* monoclinic B1 In2 N5 Sc2 (#8): PET-OMat-S+D3(BJ) (machine-learned potential) lowest optical-branch frequency at the BZ center (negative for an imaginary mode) -350.8 cm-1
* tetragonal Se1 Te1 Zn2 (#115): PBE+D4 lowest optical-branch frequency at the BZ center (negative for an imaginary mode) 52.19 cm-1
* K5LiSe3 (P-62m): GGA-PBE lowest optical-branch frequency at the BZ center (negative for an imaginary mode) 28.76 cm-1
* cubic Al4 P3 Sb1 (#215), -1% uniaxial strain along [001]: AM05 lowest optical-branch frequency at the BZ center (negative for an imaginary mode) 96.73 cm-1
* rhombohedral Ag1 Au4 La2 Pb1 (#166): MACE-MPA-0 (machine-learned potential) lowest optical-branch frequency at the BZ center (negative for an imaginary mode) 27.09 cm-1
* tetragonal F6 Pb2 Zn1 (#139): LDA lowest optical-branch frequency at the BZ center (negative for an imaginary mode) -51.86 cm-1
* trigonal Ga1 In1 P1 Sb1 (#156), at 1.5 GPa: PET-OMAD-S+D3(BJ) (machine-learned potential) lowest optical-branch frequency at the BZ center (negative for an imaginary mode) 36.76 cm-1
* tetragonal Cd1 Hg1 Te4 Zn2 (#111): Stillinger-Weber (force field) lowest optical-branch frequency at the BZ center (negative for an imaginary mode) 65.00 cm-1
* tetragonal Ga4 Na1 (#139), -1.2% biaxial strain in the (001) plane: GGA-PBEsol lowest optical-branch frequency at the BZ center (negative for an imaginary mode) 61.38 cm-1
* Te2 W1, two-dimensional (2D) nanosheet, +3% biaxial strain in its plane: GGA-PBEsol lowest optical-branch frequency at the BZ center (negative for an imaginary mode) 120.6 cm-1
* trigonal As1 In3 P2 (#156): GFN1-xTB (tight binding) lowest optical-branch frequency at the BZ center (negative for an imaginary mode) 29.40 cm-1
* hexagonal Bi2 Co3 Cr3 (#187): MACE-MPA-0 (machine-learned potential) lowest optical-branch frequency at the BZ center (negative for an imaginary mode) 73.79 cm-1
* orthorhombic As2 Mg1 O6 (#65): MACE-MPA-0 (machine-learned potential) lowest optical-branch frequency at the BZ center (negative for an imaginary mode) 43.17 cm-1
* zincite (ZnO): MACE-MPA-0 (machine-learned potential) lowest optical-branch frequency at the BZ center (negative for an imaginary mode) 92.89 cm-1
* rhombohedral Bi2 O6 Pb1 Ti1 (#146): r²SCAN lowest optical-branch frequency at the BZ center (negative for an imaginary mode) 83.07 cm-1
* ferroelectric orthorhombic ZrO₂, +2% biaxial strain in the (100) plane: GGA-PBEsol lowest optical-branch frequency at the BZ center (negative for an imaginary mode) 116.7 cm-1, mean clamped-ion dielectric constant 5.546, polarization-averaged long-wavelength refractive index 2.355 [measured: unstrained ZrO2 (phase not stated): electronic permittivity 4.8 (refractive index squared), refractive index 2.1 (at 633 nm)]